Simulation summary

Within r2SCAN, Mg2CdTeSe2 [P21] is found to have a theoretical band gap of 2.43 eV.